DFT results

Compound; Symmetry; Functional; Formation energy from the elements [eV/atom]; experiment
K3AlF6; Fm-3m; r2SCAN meta-GGA; -3.42; K3AlF6 (tetragonal, I41/a): formation enthalpy = -3326.3 kJ/mol (298 K)
elpasolite Cs2LiYCl6; Fm-3m; r2SCAN+rVV10; -2.54; -
rhombohedral TaNaN2; #166; r2SCAN+rVV10; -1.16; -
tetragonal FeNb4Si; #124; r2SCAN meta-GGA; -0.26; -
NaZnP; P63/mmc; r2SCAN meta-GGA; -0.55; -
cubic AlVFe2; #225; r2SCAN meta-GGA; -0.26; -
antiperovskite La3AlN; Pm-3m; r2SCAN meta-GGA; -0.88; -
cubic lithium antimony hexafluoride; #225; r2SCAN meta-GGA; -2.73; -
cubic AlTiNi2; #225; DFT (PBEsol); -0.64; -
hexagonal AgKTe; #194; r2SCAN+rVV10; -0.74; -
trigonal LaLi3Sb2; #164; r2SCAN meta-GGA; -1.03; -
cubic NiNaH3; #221; r2SCAN meta-GGA; -0.24; -